Computed values

Compound  Symmetry  Case  Method  Remark  Result
rhombohedral CdCrF6  R-3  on the lattice of CdMoF6  DFT (PBEsol)  -  net magnetic moment 0.25 μB/atom
O  P42/mnm  at 4 GPa  PET-OMat-S+D3(BJ) (machine-learned potential)  doubtful: it relaxed to a cell whose proportions differ from the given one's by over 8%  volume 13.5 Å³/atom